[r2SCAN] SiC (silicon carbide) (P6_3mc), substitutional In on the Si site at a pure-edge threading dislocation (b = a), 4H polytype, b = 1/3⟨11-20⟩, line direction [0001], slip plane (1-100), lowest-energy core found, defect spacing 10.1 Å along the line (remark: this method missed its lab check in Si; may not be converged with the cell's size; a better reconstructed core would probably bind less): segregation energy to the dislocation with EF at VBM + 0.69 eV, sign chosen so that positive means attraction = 3.43 eV, segregation energy to the dislocation with EF at VBM + 1.38 eV, sign chosen so that positive means attraction = 3.09 eV
[HSE06 on r²SCAN geometries] Si (silicon) (Fd-3m), Li_i at the 90° Shockley partial, Burgers vector 1/6⟨112⟩, line along ⟨110⟩, glide plane (111), core structure: glide set, with the double-period reconstruction, one defect per 15.4 Å of line (remark: the same calculation in r2SCAN missed its lab check): defect–dislocation binding energy for q = +1, positive for attraction = 0.30 eV